Calculated properties

AM05 run on MgTl2P2 in P63/mmc finished: formation energy = -0.01 eV per atom
r²SCAN run on ZnRu2Mn in R-3m, no. 166 finished: formation energy = -0.04 eV per atom
r²SCAN run on CoIr2Nb in Ama2, no. 40 finished: formation energy = -0.45 eV per atom
GGA-PBEsol run on CoFeMn2 in Imm2, no. 44 finished: formation energy = 0.09 eV per atom